superfluorous phase B (Mg10Si3O14F4) was studied in r2SCAN+SOC, where its r2SCAN gap with the coupling equals 5.90 eV. Within r2SCAN+SOC, MgCd2O3 (Cc) is found to have a r2SCAN gap with the coupling of 1.04 eV.